DFT results

crystal & space group & case & method & remark & result & measured \\
\hline
orthorhombic TaWGeSi$_{3}$ & Amm2 & - & PBE & - & N(E) within ~0.4 eV of E$_{F}$ 0.263 states/eV per atom & - \\
tantalum vanadium molybdenum oxide TaVMoO$_{8}$ & - & 2D sheet & r2SCAN & doubtful & E$_{vac}$ − E$_{VBM}$ 9.2 eV & - \\
rhombohedral NaNCO & R3m & - & HSE06@PBE & - & theoretical band-gap energy 5.9 eV & - \\
trigonal scandium indium aluminum nitride ScInAlN$_{3}$ & P3m1 & V$_{\mathrm{N}}^{0}$ center (next to 3 In and 3 Sc), -1.5% biaxial (0001) strain, 24-atom supercell, elemental reference states & PET-MAD-S 1.6+D3(BJ) (machine-learned potential) & - & formation enthalpy 2.8 eV & - \\
spinel CdIn2O4 & Fd-3m & - & PBE & - & ΔH$_{f}$ -1.4 eV atom⁻¹ & - \\
Si7Ge & R3 & - & SevenNet-l3i5 (machine-learned potential) & - & mixing energy relative to Si and Ge in the Ia-3 structure 1.317 meV/atom & - \\
α-cristobalite SiO$_{2}$(001) & P4$_{1}$2$_{1}$2 & 8.8 Å thin film & PBEsol & - & E$_{vac}$ − E$_{VBM}$ 8.1 eV & SiO2 (amorphous): ionisation energy = 9.4 eV \\
tetragonal intermetallic MgAg$_{3}$(100) & I4/mmm & 10.2 Å thin film & EAM (force field) & - & surface formation energy 0.8 J/m² & - \\
β-Si$_{3}$N$_{4}$(0001) & - & 7.3 Å thin film & LAK & - & EA 3.6 eV & Si3N4 (amorphous): electron affinity = 2.1 eV \\
trigonal intermetallic NiAl$_{2}$(10-10) & P-3m1 & 12.0 Å thin film & PBEsol & - & mean nearest-neighbor separation 2.391 Å; slab thickness between the outermost nuclei 10.61 Å; min. internuclear distance 2.378 Å & - \\
trigonal ordered ZnS$_{0.5}$Se$_{0.5}$ & P3m1 & - & HSE06 & - & theoretical maximum bandgap in the neighbourhood of the Fermi energy 2.732 eV; theoretical HOMO-LUMO gap 2.732 eV & - \\
trigonal W$_{3}$MoS$_{2}$Se$_{6}$ & P3m1 & - & PBE+D3(BJ) & - & length of lattice vector a 3.247 Å; c-axis lattice parameter 25.23 Å & - \\
trigonal intermetallic Pt$_{2}$Al$_{3}$ & P-3m1 & O$_{\mathrm{i}}^{0}$ center, supercell of 30 atoms & PBEsol & - & N(E) within ~0.4 eV of E$_{F}$ 0.208 states/eV per atom & - \\
orthorhombic ordered PbS$_{0.5}$Se$_{0.5}$ & Pmmn & N$_{\mathrm{Se}}$ center, site fraction 1/8 & PET-MAD-S 1.6 (machine-learned potential) & - & substitution energy 3.1 eV & - \\
monoclinic ZrSnHf$_{2}$Si$_{2}$O$_{12}$ & C2 & - & LDA & doubtful: the cell and its end members may not have kept one structure & excess enthalpy over a mechanical mixture of P2 SnHfSiO$_{6}$ and P2 ZrHfSiO$_{6}$ -1.176 meV/atom & - \\
WSiC2 & P63mc & neutral Si interstitial, 32-atom cell, from the pure elements & SCAN & doubtful: it includes the strain energy of another functional's geometry & formation enthalpy 1.0 eV & - \\
TaNbAs2P2 & Cm & - & PET-OMat-S (machine-learned potential) & - & ΔH$_{f}$ -0.5 eV atom⁻¹ & - \\
tetragonal intermetallic RuAl$_{2}$ & P4/mmm & Ga$_{\mathrm{Al}}$ center, site fraction 1/16 & PBEsol & - & length of lattice vector a 4.181 Å; c-axis lattice parameter 2.839 Å; mean dopant-site bond length (CN = 10) 2.762 Å; relative change in volume per atom -0.019 % & - \\
tetragonal ordered Hf$_{0.8}$Ti$_{0.2}$N(110) & I4/mmm & 4.5 Å thin film & r2SCAN & - & N(E) within ~0.2 eV of E$_{F}$ 0.457 states/eV per atom & - \\
tetragonal Ti$_{2}$CN & P4/mmm & - & PBEsol & - & length of lattice vector a 3.002 Å; c-axis lattice parameter 4.247 Å; density 5.282 g/cm³; mean nearest-neighbor separation 2.123 Å; min. internuclear distance 2.123 Å & - \\
orthorhombic hafnium tin sulfide HfSnS$_{4}$(110) & Imma & 10.3 Å thin film & HSE06@PBE & - & theoretical direct gap E$_{g}$,dir 1.989 eV & - \\
rocksalt HfC(110) & - & 4.9 Å thin film & LDA (VWN) & - & N(E) within ~0.2 eV of E$_{F}$ 0.487 states/eV per atom & - \\
orthorhombic ordered Ge$_{0.25}$Si$_{0.75}$O$_{2}$ & Cmmm & V$_{\mathrm{O}}^{0}$ center (site 2 of 3), supercell of 24 atoms & r2SCAN & - & average outward displacement of the defect's nearest neighbors -0.062 Å; max. displacement of host atoms 0.401 Å & - \\
hexagonal tantalum tungsten molybdenum selenide TaWMo$_{2}$Se$_{8}$ & P-6m2 & V$_{\mathrm{Mo}}^{0}$ center, supercell of 36 atoms & PBE+D3(BJ) & - & average outward displacement of the defect's nearest neighbors -0.005 Å; max. displacement of host atoms 0.042 Å & - \\